With r2SCAN meta-GGA, we obtain for an extra La atom in borosilicate glass with four B to 15 Si (charge +3, mean over cells' lowest sites) (remark: this method missed its lab check; the glass is a bond-switching model) a distance from La to its nearest atom of 2.51 Å.